{"compound": "orthorhombic Zr2Pd2Au", "space_group": "Cmcm", "system": "(001) facet, 4.9-Å-thick slab", "method": "PBEsol", "vacuum work function [eV]": 4.03}
{"compound": "tetragonal Cs2IrCl4Br2", "space_group": "I4/mmm", "system": "(100) facet, 14.8-Å-thick slab", "method": "PBEsol", "vacuum work function [eV]": 5.97}
{"compound": "rhombohedral CoPdNi3", "space_group": "R3m", "system": "(11-20) facet, 7.6-Å-thick slab", "method": "PBEsol", "vacuum work function [eV]": 4.64}
{"compound": "orthorhombic Ba3Sr2Pt", "space_group": "Immm", "system": "(010) facet, 12.3-Å-thick slab", "method": "PBEsol", "vacuum work function [eV]": 2.46}